Simulation summary

PBE+U run on CaCoF₅ (space group C2/c, no. 15) finished: magnetization M = 0.00 μB per atom
PBE run on L12 Ni3Pt (space group Pm-3m), +2.25% biaxial strain in the (001) plane, other dimensions held finished: magnetization M = 0.63 μB per atom [measured: unstrained Ni3Pt (Cu3Au type (L1_2), ordered, Pm-3m): saturation moment per atom = 0.38 μB (annealed, ordered; extrapolated to 0 K)]
LDA (VWN) run on Mn₃AsC (space group Pm3̄m, no. 221) (remark: not the ground state) finished: magnetization M = 0.53 μB per atom
LDA+U run on Ge2VBiS5 (space group P3m1) finished: magnetization M = 0.22 μB per atom